Computed values

crystal & symmetry & system & functional & remark & a_iso(¹⁹F) [MHz] & axial component b of the fluorine-19 hyperfine interaction (A∥ = a_iso + 2b) [MHz] \\
\hline
tetragonal SrTiO3 & I4/mcm & F on O's site next to Mg on Ti's site, charge 0, spin 1/2, on the O site with 4 Sr and 2 Ti at a mean 2.49 Å, about C1 symmetry, nucleus: F with 1 Mg at 2.02 Å, 1 Ti at 2.13 Å and 2 Sr at 2.63 Å, part of the defect, 2.84 Å from the atom with the most spin & PBEsol on HSE06 geometries & this charge is never the stable one; some of the distortion may be the host's own; in a test radical the isotropic part was over 25% off the all-electron value & -5.57 & 1.08 \\